First-principles data

monoclinic ordered W0.5Mo0.5O3 in #4 (uniaxial [100] strain of +2.25%) was studied in HSE06@PBE (remark: doubtful: the cells may differ in a second way, such as a distortion that only some of them made, so their differences needn't come from the stated change), where its calculated band gap equals 3.02 eV.
monoclinic CdMnSSe in #8 (sheared by +2.4% between the [010] and [001] axes) was studied in PET-OMat-S (machine-learned potential) (remark: doubtful), where its energy relative to the unstrained cell equals 0.594 meV/atom and its shear stress equals 0.290 GPa.
trigonal Li2N2Zr in #164 was studied in DFT (PBE), where its shear modulus (Hill average) equals 113.6 GPa, its Young's modulus (Hill average) equals 264.8 GPa, its elastic constant C11 equals 348.7 GPa, its elastic constant C12 equals 65.36 GPa and its elastic constant C13 equals 54.09 GPa.
Within HSE03, a two-dimensional crystal of Bi2SnTe4 is found to have a calculated smallest direct gap of 1.236 eV.
rhombohedral BiGe2SbSe5 in #160 was studied in r2SCAN+rVV10 (remark: doubtful: it includes the strain energy of another functional's geometry), where its formation energy equals -0.25 eV per atom.
Within DFT (PBE), hexagonal GeNi6Si2 in #174 (under 20 GPa pressure) is found to have a volume of 10.5 Å³ per atom.
rhombohedral AlBNa2O6Zr in #160 was studied in DFT (r2SCAN), where its calculated band gap equals 3.58 eV.
WMo2ReS8 in Imm2 (+2.4% biaxial strain in the (010) plane) was studied in PBE+D3(BJ) (remark: doubtful), where its density of states within about 0.4 eV of the Fermi level equals 0.266 states/eV per atom.
SnGe3S4 in Pm was studied in rev-vdW-DF2, where its volume equals 21.9 Å³ per atom.
LiHFePO5 in P-1 (spins alternating (001) planes) was studied in r2SCAN0, where its magnetic moment equals 0.00 μB per atom.
Within PBE+D3(BJ), hexagonal SSeW in #187 is found to have a lattice constant a of 3.212 Å, a lattice constant c of 12.45 Å, a density of 8.801 g/cm³ and a mean distance to the nearest neighbour of 2.472 Å.
A two-dimensional crystal of GeSb2SeTe3 (ε = +1% along the shortest lattice translation, zero transverse strain) was studied in GLLB-SC, where its electron effective mass equals 0.12 electron masses.
In2PAs in P-4m2 was studied in DFT (PBE), where its volume equals 28.0 Å³ per atom.
cubic FeO6RuSr2 in #225 was studied in MACE-MPA-0 (machine-learned potential), where its volume equals 12.5 Å³ per atom.
Within GW (G0W0@LDA), ScInN2 in P4/mmm (at 4.5 GPa) is found to have a calculated smallest direct gap of 1.602 eV.
Within DFT (PBEsol), a sheet of TiS2 is found to have a density of states within about 0.2 eV of the Fermi level of 0.166 states/eV per atom.
tetragonal AuTe2Tl in #119 (biaxial ε∥ = -1.5%, (001) plane) was studied in DFT (r2SCAN), where its volume equals 30.1 Å³ per atom.
trigonal ordered Sn0.2Si0.8C in #156 was studied in PBE+D3(BJ), where its hole mass (harmonic mean over directions) equals 0.610 m_e.
Within DFT (PBE), tetragonal CHfNV in #123 (biaxial ε∥ = +1%, (001) plane) is found to have a density of states within about 0.2 eV of the Fermi level of 0.695 states/eV per atom and a mean in-plane stress, positive in tension of 5.391 GPa.
AgAlSSe in R3m (-3% biaxial strain in the (0001) plane) was studied in DFT (PBE), where its energy relative to the unstrained cell equals 10.73 meV/atom and its mean in-plane stress, positive in tension equals -2.238 GPa.
monoclinic AsIn8P6Sb in #8 was studied in DFT (PBE), where its lattice constant a equals 28.15 Å, its lattice constant b equals 4.291 Å, its lattice constant c equals 7.439 Å, its density equals 4.827 g/cm³, its mean distance to the nearest neighbour equals 2.600 Å and its β of the conventional cell equals 95.08 °.
delafossite YCuO2 in R-3m (+0.5% uniaxial strain along [0001]) was studied in DFT (PBE), where its energy relative to the unstrained cell equals 0.253 meV/atom and its uniaxial stress, positive in tension equals 1.022 GPa.
rhombohedral Lu4O12Ti3 in #148 (biaxial ε∥ = -1%, (0001) plane) was studied in DFT (PBEsol), where its volume equals 10.9 Å³ per atom.
trigonal GaLiSSe in #156 (with the lattice vectors of InGaSSe) was studied in DFT-LDA, where its density of states within about 0.2 eV of the Fermi level equals 0.256 states/eV per atom.